We ran BEEF-vdW on rev-vdW-DF2 geometries on an ordered monolayer of the thiol C6H6S (R-SH → RS* + ½ H2, R = phenyl) on adsorbate-free Mo(110) surface (remark: this kind of calculation missed its lab check; at one density or more, a ring has leant over, and binds through its carbons) and found that its coverage Γ of lowest E per molecule (tested at 3.58, 4.09 and 4.77) is 4.77 molecules/nm².